Calculated properties

dried amorphous SiO2, with strained, exposed Si and 1.4 free OH per nm², O atom (in C5H9O2; bonded to C, and to Si of the surface) of reacted tBuCOOH (split into C5H9O2 (on Si) and H (on O)), coverage 0.69 per nm²
functional: HSE06 ΔSCF on r²SCAN+rVV10 geometries
remark: its lab check passed, but had no case like this; one small patch, and a learned potential made the glass; the surface is metastable, as it has a lower form; other products may be lower
O 1s XPS binding energy referred to the vacuum level of the surface before adsorption and calibrated to a single measured peak: 539.04 eV
O 1s binding energy shift relative to the substrate peak: 0.88 eV